With r2SCAN with semicore states, we obtain for the 21 Ga atoms in In-Ga-Zn oxide (amorphous, 1:3:6 metal atomic ratio) (sample 3, generated by quenching, no defect introduced) (remark: such values missed their lab check; a learned potential made the glass) a mean size of the quadrupole coupling C_Q of ⁷¹Ga (over all) of 15.6 MHz and a mean size of the quadrupole coupling C_Q of ⁷¹Ga (over the 19 bonded to 4 O) of 16.6 MHz.
Calculations on the 24 Ga atoms in low-density a-InGaZnO4 (ρ = 5.53 g/cm³) (sample 7, generated by quenching, no defect introduced) with LAK on r2SCAN geometries (remark: such values missed their lab check; a learned potential made the glass) yield a mean size of the quadrupole coupling C_Q of ⁷¹Ga (over all) of 17.6 MHz, a mean size of the quadrupole coupling C_Q of ⁷¹Ga (over the 18 bonded to 4 O) of 17.9 MHz and a mean size of the quadrupole coupling C_Q of ⁷¹Ga (over the 5 bonded to 5 O) of 13.9 MHz.
Calculations on the 60 Ga atoms in amorphous In-Ga-O with In:Ga = 1:5 (sample 2, generated by quenching, no defect introduced) with r2SCAN with semicore states (remark: such values missed their lab check; a learned potential made the glass) yield a mean size of the quadrupole coupling C_Q of ⁷¹Ga (over all) of 17.5 MHz, a mean size of the quadrupole coupling C_Q of ⁷¹Ga (over the 34 bonded to 4 O) of 17.2 MHz, a mean size of the quadrupole coupling C_Q of ⁷¹Ga (over the 20 bonded to 5 O) of 19.4 MHz and a mean size of the quadrupole coupling C_Q of ⁷¹Ga (over the 6 bonded to 6 O) of 12.6 MHz.
Calculations on the 28 Ga atoms in amorphous In-Ga-Zn oxide (In:Ga:Zn = 2:2:1) (defect-free, quenched sample 2) with LAK on r2SCAN geometries (remark: such values missed their lab check; a learned potential made the glass) yield a mean size of the quadrupole coupling C_Q of ⁷¹Ga (over all) of 15.8 MHz, a mean size of the quadrupole coupling C_Q of ⁷¹Ga (over the 21 bonded to 4 O) of 16.7 MHz and a mean size of the quadrupole coupling C_Q of ⁷¹Ga (over the 7 bonded to 5 O) of 13.3 MHz.
Calculations on the 12 Ga atoms in In-Ga-Zn oxide (amorphous, 4:1:1 metal atomic ratio) (sample 1, generated by quenching, no defect introduced) with DFT-r2SCAN (remark: such values missed their lab check; a learned potential made the glass) yield a mean size of the quadrupole coupling C_Q of ⁷¹Ga (over all) of 17.5 MHz, a mean size of the quadrupole coupling C_Q of ⁷¹Ga (over the 6 bonded to 4 O) of 17.6 MHz and a mean size of the quadrupole coupling C_Q of ⁷¹Ga (over the 6 bonded to 5 O) of 17.3 MHz.
Calculations on the 24 Ga atoms in amorphous In-Ga oxide (In:Ga = 2:1) (defect-free, quenched sample 2) with DFT-r2SCAN (remark: such values missed their lab check; a learned potential made the glass) yield a mean size of the quadrupole coupling C_Q of ⁷¹Ga (over all) of 16.0 MHz, a mean size of the quadrupole coupling C_Q of ⁷¹Ga (over the 10 bonded to 4 O) of 18.4 MHz, a mean size of the quadrupole coupling C_Q of ⁷¹Ga (over the 10 bonded to 5 O) of 13.5 MHz and a mean size of the quadrupole coupling C_Q of ⁷¹Ga (over the 4 bonded to 6 O) of 16.6 MHz.
With LAK on r2SCAN geometries, we obtain for the 48 Ga atoms in In-Ga-Zn oxide (amorphous, 1:4:1 metal atomic ratio) (sample 1, generated by quenching, no defect introduced) (remark: such values missed their lab check; a learned potential made the glass) a mean size of the quadrupole coupling C_Q of ⁷¹Ga (over all) of 16.1 MHz, a mean size of the quadrupole coupling C_Q of ⁷¹Ga (over the 30 bonded to 4 O) of 15.7 MHz, a mean size of the quadrupole coupling C_Q of ⁷¹Ga (over the 15 bonded to 5 O) of 17.9 MHz and a mean size of the quadrupole coupling C_Q of ⁷¹Ga (over the 3 bonded to 6 O) of 10.9 MHz.
With HSE06 on r2SCAN geometries, we obtain for the 18 Ga atoms in amorphous In-Ga-O with In:Ga = 3:1 (sample 3, generated by quenching, no defect introduced) (remark: such values missed their lab check; a learned potential made the glass) a mean size of the quadrupole coupling C_Q of ⁷¹Ga (over all) of 17.7 MHz, a mean size of the quadrupole coupling C_Q of ⁷¹Ga (over the 15 bonded to 4 O) of 18.4 MHz and a mean size of the quadrupole coupling C_Q of ⁷¹Ga (over the 3 bonded to 5 O) of 14.5 MHz.
With LAK on r2SCAN geometries, we obtain for the 12 Ga atoms in In-Ga-Zn oxide (amorphous, 1:1:4 metal atomic ratio) (sample 2, generated by quenching, no defect introduced) (remark: such values missed their lab check; a learned potential made the glass) a mean size of the quadrupole coupling C_Q of ⁷¹Ga (over all) of 15.2 MHz and a mean size of the quadrupole coupling C_Q of ⁷¹Ga (over the 11 bonded to 4 O) of 15.0 MHz.
With HSE06 on r2SCAN geometries, we obtain for the 12 Ga atoms in In-Ga-Zn oxide (amorphous, 2:1:3 metal atomic ratio) (sample 1, generated by quenching, no defect introduced) (remark: such values missed their lab check; a learned potential made the glass) a mean size of the quadrupole coupling C_Q of ⁷¹Ga (over all) of 15.6 MHz, a mean size of the quadrupole coupling C_Q of ⁷¹Ga (over the 6 bonded to 4 O) of 13.8 MHz and a mean size of the quadrupole coupling C_Q of ⁷¹Ga (over the 6 bonded to 5 O) of 17.4 MHz.
With DFT-r2SCAN, we obtain for the 14 Ga atoms in In-Ga-Zn oxide (amorphous, 2:1:2 metal atomic ratio) (sample 4, generated by quenching, no defect introduced) (remark: such values missed their lab check; a learned potential made the glass) a mean size of the quadrupole coupling C_Q of ⁷¹Ga (over all) of 15.8 MHz, a mean size of the quadrupole coupling C_Q of ⁷¹Ga (over the 10 bonded to 4 O) of 15.7 MHz and a mean size of the quadrupole coupling C_Q of ⁷¹Ga (over the 3 bonded to 5 O) of 16.7 MHz.
With HSE06 on r2SCAN geometries, we obtain for the 48 Ga atoms in amorphous In-Ga-O with In:Ga = 1:2 (sample 2, generated by quenching, no defect introduced) (remark: such values missed their lab check; a learned potential made the glass) a mean size of the quadrupole coupling C_Q of ⁷¹Ga (over all) of 17.4 MHz, a mean size of the quadrupole coupling C_Q of ⁷¹Ga (over the 29 bonded to 4 O) of 17.6 MHz, a mean size of the quadrupole coupling C_Q of ⁷¹Ga (over the 14 bonded to 5 O) of 15.0 MHz and a mean size of the quadrupole coupling C_Q of ⁷¹Ga (over the 5 bonded to 6 O) of 22.8 MHz.